DFT results

DFT-r2SCAN gives LiCdRuF6 [P-31c] a shortest Ru–F distance of 2.00 Å, a shortest Li–F distance of 2.02 Å and a shortest Cd–F distance of 2.24 Å.
DFT-r2SCAN gives ScHf2Pd9 [P4/mmm] a shortest Hf–Pd distance of 2.77 Å, a NN Pd–Pd separation of 2.80 Å and a shortest Sc–Pd distance of 2.81 Å.
DFT-r2SCAN predicts that La2PtGe [P21/m] has a shortest Pt–Ge distance of 2.91 Å and a shortest La–Pt distance of 3.05 Å.
DFT-r2SCAN gives Ni2GaAs [P21/c] a shortest Ni–As distance of 2.30 Å and a shortest Ni–Ga distance of 2.36 Å.